Calculated properties

compound & symmetry & system & functional & remark & result \\
\hline
silicon (100)-(2×1) surface with one OH group and one hydrogen atom per dimer and the groups lined up on one side of the row & - & band of the Si-H stretch of SiH bonded to three Si (2 modes per cell) at the reacting site after the step O-H* + MoO2Cl2 → O-MoO2Cl* + HCl, 1.2 nm² cell & PBEsol & not checked against measurements; the product may have lower forms; rough, from few k-points & infrared intensity (per cell, summed over both in-plane directions) 39 km/mol \\
wurtzite GaN & - & copper substitutional on gallium & HSE06 & this method missed its lab check on levels & zero phonon line (electron capture at charge 0) 2.18 eV; relaxation energy (electron capture at charge 0) 0.42 eV; mean phonon energy (electron capture at charge 0) 67 meV; lower bound on the Huang Rhys factor (electron capture at charge 0) 6.3; classical barrier to nonradiative capture (electron capture at charge 0) 1.83 eV; emission peak if radiative (electron capture at charge 0) 1.75 eV \\
a-InGaZnO$_{4}$ (low density, 4.75 g/cc) & - & O atom (neighbours Zn at 1.97 Å (which has 3 O), Zn at 2.04 Å (4 O), In at 2.20 Å (6 O), In at 2.25 Å (6 O); 3.54 Å from the defect) at an O vacancy holding one H (charge 0; as H on metal; the missing O was bonded to 1 In, 1 Ga and 1 Zn; nearest metals In at 1.8 Å, Zn at 2.0 Å, Ga at 2.3 Å, In at 3.7 Å and Zn at 4.1 Å) & LAK on r2SCAN geometries & a learned potential made the glass; this form is never the stable one in HSE06 & net s spin on the atom (in its PAW sphere) 0.002 electrons; net p spin on the atom (in its PAW sphere) 0.024 electrons \\
pristine monoclinic HfO$_{2}$(-111) slab after swapping 0.8 O atoms per nm² for 2 Cl atoms each & - & 1.31 nm² cell & r2SCAN+rVV10 & - & number of broken back bonds in the cell 0.0 \\
the gas-phase reaction GaCl2(NHEt) → GaCl2(NH2) + C2H4 & - & - & PBE0-D3(BJ) & - & magnitude of the transition state's imaginary frequency 931 cm-1; C-H distance in the transition state (breaking bond) 1.774 Å; N-C distance in the transition state (breaking bond) 1.553 Å; N-H distance in the transition state (forming bond) 1.131 Å \\
am-SiO$_{2}$ with a surface OH concentration of 4.1 per nm² & - & N atom (in a molecule with no bond to the surface; bonded to 2 C and Sn; accepting an H bond from O) of intact adsorbed Sn(NMe2)4, coverage 0.69 per nm² & HSE06 ΔSCF on r2SCAN+rVV10 geometries & its lab check passed, but had no case like this; one small patch, and a learned potential made the glass; the surface is metastable, as it has a lower form; at best metastable, as a reacted form is lower & core-level N 1s binding energy (from the vacuum level of the adsorbate-free surface, calibrated to one measured line) 404.85 eV \\
amorphous In-Zn oxide (In:Zn = 1:3) & - & In atom (neighbours O at 2.14, 2.17, 2.17, 2.21 and 2.26 Å; nearest metal Zn at 3.14 Å; 2.0 Å from the defect) with the most spin in its sphere at an O vacancy (charge +1; the missing O was bonded to 2 In and 2 Zn; nearest metals In at 2.0 Å, Zn at 2.4 Å, In at 2.5 Å, Zn at 2.7 Å and Zn at 2.8 Å) & r2SCAN & not checked against measurements; a learned potential made the glass; it may ionize in a larger cell; this method's Ga and In couplings were 30 to 70% too small in two measured radicals; the isotropic part lacks core polarization; this form is never the stable one in HSE06 & isotropic ¹¹⁵In hyperfine coupling 1970 MHz; principal ¹¹⁵In hyperfine value (smallest in size) 1912 MHz; principal ¹¹⁵In hyperfine value (middle in size) 1917 MHz; principal ¹¹⁵In hyperfine value (largest in size) 2080 MHz \\
elementary step Al(Me-amd)(CH$_{3}$)* → Al(CH$_{3}$)* + Me-amd* on the Al/Co-terminated CoAl (110) facet & - & Me-amd: N,N'-dimethylacetamidinate & RPBE//rev-vdW-DF2 & this method puts whole depositions too far uphill & reaction energy (each species adsorbed separately) -0.23 eV \\
an extra Sb atom in amorphous Al2O3 & - & charge +1, mean over cells & r2SCAN & not checked against measurements; a learned potential made the glass; a lower path may be missing & barrier to migrate 10 Å from its lowest site 4.65 eV \\
the gas-phase reaction [InH2(NMe2)]2 → 2 InH2(NMe2) & - & - & PBE0-D3(BJ) & not checked against measurements & dissociation enthalpy at 298 K 191.9 kJ/mol; reaction entropy at 298 K and 1 bar 196 J/(mol K) \\
the reaction Ta(NH3)Cl* → Ta(NH3)* + Cl* on N-terminated ε-TaN(10-11) & - & - & rev-vdW-DF2 & this method missed its lab check & activation barrier from the adsorbed reactant 0.58 eV \\
elementary step AlBr$_{2}$Cl* + * → AlBr$_{2}$* + Cl* on Al$_{3}$Ti(110) with Al termination & - & - & RPBE//rev-vdW-DF2 & this method puts whole depositions too far uphill & reaction energy (each species adsorbed separately) 0.07 eV \\
S on the Si site at the Si-terminated CoSi$_{2}$(111)/Si-terminated 3C-SiC(111) coincidence interface & - & one solute atom per 1.10 nm², matched at 9:13 surface cells, rotated by 13.9°, SiC strained by 1.5% and 1.5% & RPBE & not checked against measurements; an idealized interface, with no sites tried inside the SiC & segregation energy from a substitutional site in bulk CoSi2 (negative if bound) (most stable site) -1.14 eV \\
lone Cd atom on free-standing graphene with a divacancy edge-decorated by one H per rim atom (4 rim atoms) & - & - & r2SCAN+rVV10 & this method missed its lab check & binding energy (at its deepest site, against the free atom, positive if bound) 0.21 eV; energy relative to the free atom (at the transition state for passing through) 3.69 eV; energy relative to bulk Cd (at its deepest site) 1.11 eV; energy relative to bulk Cd (at the transition state for passing through) 5.01 eV; energy relative to an adatom on the pristine sheet (at its deepest site) -0.04 eV; energy relative to an adatom on the pristine sheet (at the transition state for passing through) 3.86 eV \\
gaseous W(PH3) & - & name: (phosphine)tungsten & binary-encounter-Bethe (BEB) theory on Hartree-Fock orbitals with an ωB97M-V threshold & not checked against measurements; its ionization threshold is unsure; Hartree-Fock's electronic state may differ from DFT's; a ground state's spin is unsure & total electron-impact ionization cross section at 50 eV 11.5 Å²; total electron-impact ionization cross section at 70 eV 11.3 Å²; total electron-impact ionization cross section at 100 eV 10.4 Å²; total electron-impact ionization cross section at 200 eV 7.77 Å²; total electron-impact ionization cross section at 500 eV 4.37 Å²; total electron-impact ionization cross section at 1000 eV 2.61 Å² \\
zero-bias (short-circuit) FE-HfO$_{2}$(001) (Pca2_1) capacitor with two NiO$_{2}$-terminated LaNiO$_{3}$(001) contacts & - & 8 cation planes thick, cubic perovskite LaNiO3 strained to fit the film, abrupt single-domain model, polarization counted from cubic fluorite, at the interface that the polarization points toward & r2SCAN+rVV10 & not checked against measurements; the electrode is strained by up to 6.6%; an electrode reconstructed & distance from the film's outermost cations to the electrode's first plane 1.83 Å; buckling of the electrode's first plane 0.71 Å; Bader charge of the nearer half of the electrode -3.93 e/nm²; mean Bader charge of the film's outermost O -1.14 e; greatest height of the film's O beyond its outermost cations 0.14 Å \\
tetragonal MoSi$_{2}$ & No. 139 & sodium substitutional on silicon & optB86b-vdW on r2SCAN geometries & not checked against measurements; may not be converged with the cell's size & solution energy (against bulk Na and bulk Si) 3.18 eV \\
ferroelectric LiNbO$_{3}$ & No. 161 & molybdenum substitutional on lithium, with the pure elements as reservoirs & r2SCAN with HSE06 band edges & an unsure finite-size correction; not checked against measurements & formation energy with Fermi level in mid gap -0.80 eV; most stable charge with Fermi level in mid gap 5 e \\
hydroxylated rutile SnO2(110), with 4.7 terminal OH and 4.7 bridging OH per nm² & - & surface O atom (bonded to H and Sn, and to Hf of the adsorbate; 0.1 Å above the adsorbate-free surface's top heavy atom) beside the adsorbed product of the step O-H* + HfCl4 → O-HfCl3* + HCl, coverage 0.78 per nm² & PBEsol ΔSCF on r2SCAN+rVV10 geometries & its lab check passed, but had no case like this; the product may have lower forms & core-level O 1s binding energy (from the vacuum level of the adsorbate-free surface, calibrated to one measured line) 537.25 eV; core-level O 1s binding-energy shift (relative to the substrate's own line) 1.31 eV \\
CH$_{3}$NH$_{2}$(a) → CH$_{3}$(a) + NH$_{2}$(a) at the Si-terminated WSi$_{2}$(112) surface, tetragonal polymorph & - & - & rev-vdW-DF2 & - & C-N distance in the transition state (breaking bond) 2.18 Å; magnitude of the transition state's imaginary frequency (rigid slab) 487 cm-1; net Bader charge on the adsorbate in the transition state -0.42 e; zero-point correction to the forward barrier -0.15 eV \\
O vacancy near the interface of Hf$_{0.5}$Zr$_{0.5}$O$_{2}$/SiO$_{2}$ on the Si(001) substrate & - & 0.9 Å into the amorphous Hf0.5Zr0.5O2 from interface 3, the second interface of SiO2 with Hf0.5Zr0.5O2, at a site bonded to 1 Si + 2 Zr, Fermi level at the VBM of Si, against O2 molecules & HISS & one site in one model; not checked against measurements & formation energy (charge +1) 6.45 eV; formation energy (charge 0) 6.36 eV; formation energy (charge -1) 7.91 eV \\
free pair of neutral neon and sodium atoms & - & lowest electronic state found, classical scattering by the repulsive part of the potential, by centre-of-mass energy & scalar-relativistic r2SCAN & not checked against measurements & momentum-transfer cross section (at 100 eV) 2.26 Å²; momentum-transfer cross section (at 300 eV) 1.05 Å²; momentum-transfer cross section (at 1000 eV) 0.438 Å²; momentum-transfer cross section (at 3000 eV) 0.172 Å² \\
elementary step COH* + * → CO* + H* on RuAl(100) with Al termination & - & - & rev-vdW-DF2 & - & O-H distance in the transition state (breaking bond) 1.29 Å; magnitude of the transition state's imaginary frequency (rigid slab) 1354 cm-1; net Bader charge on the adsorbate in the transition state -2.30 e; zero-point correction to the forward barrier -0.16 eV \\
single Cu adatom on one layer of pseudomorphic Rh on Ir(111) & - & - & transition-state theory on r2SCAN+rVV10 & not checked against measurements; the program warned about an electronic state; the added element's arrangement is assumed & rate per path of hopping in the easiest direction (25 °C) 1.4e+10 s⁻¹; rate per path of hopping in the easiest direction (100 °C) 3.7e+10 s⁻¹ \\
gas-phase EI fragmentation SiOF + e⁻ → [SiO]⁺ + F + 2e⁻ & - & - & CCSD(T)//ωB97X-D3(BJ) & not checked against measurements & thermochemical threshold energy at 0 K 15.10 eV \\
dissociative ionization of gaseous SnOCl into SnCl + O⁺ + 2 e⁻ by electron impact & - & - & CCSD(T)//ωB97X-D3(BJ) & not checked against measurements & thermochemical threshold energy at 0 K 16.85 eV \\
dissociation of adsorbed AlH$_{2}$ into adsorbed AlH and H on Cu(111) & - & - & r2SCAN+rVV10//rev-vdW-DF2 & this method puts whole depositions too far uphill & reaction energy (each species adsorbed separately) -0.18 eV \\
free pair of neutral oxygen and ruthenium atoms & - & lowest electronic state found, head-on collision, by centre-of-mass energy & scalar-relativistic ωB97M-V & not checked against measurements & distance of closest approach (at 1000 eV) 0.4428 Å; distance of closest approach (at 3000 eV) 0.2889 Å \\
reaction MoH((CH3)3CN)2Cl* + H* → Mo((CH3)3CN)2Cl* + H2* on Mo(110) & - & - & harmonic transition-state theory on r2SCAN+rVV10//rev-vdW-DF2 & the same calculation in rev-vdW-DF2 missed its lab check on barriers; a ligand is bound by another atom than usual; probably too high; only an estimate, as no saddle converged; further bonds break past the saddle & log10 of the forward rate constant in s⁻¹ (200 °C, per site at unit coverages) -2.4; log10 of the forward rate constant in s⁻¹ (300 °C, per site at unit coverages) 0.7; log10 of the forward rate constant in s⁻¹ (400 °C, per site at unit coverages) 2.8 \\
zinc blende GaN doped with 8.33% Sc on the cation sites & - & stress-free, one quasi-random Ga44Sc4N48 cell & r2SCAN+rVV10 & - & effective coordination number of Ga 4.0; mean bond length of Ga 1.949 Å; effective coordination number of Sc 4.0; mean bond length of Sc 2.060 Å; effective coordination number of N 4.0; mean bond length of N 1.955 Å \\
interstitial H near the SiO$_{2}$/Si$_{0.75}$Ge$_{0.25}$(001) interface, with Si$_{0.75}$Ge$_{0.25}$ strained to match Si & - & 2.0 Å into the amorphous SiO2 from interface 2, bonded to 1 O at charge +1, bonded to 1 H at charge -1, Fermi level at the VBM of Si0.75Ge0.25, against H2 molecules & HSE06 & one site in one model; the defect moves or rebonds away from this site; its depth differs with its charge; not checked against measurements & formation energy (charge -1) 1.98 eV \\
the gas-phase reaction InH2Et → InH2 + Et & - & - & r2SCAN-D4//PBE0-D3(BJ) & not checked against measurements & bond dissociation enthalpy at 298 K 218.3 kJ/mol \\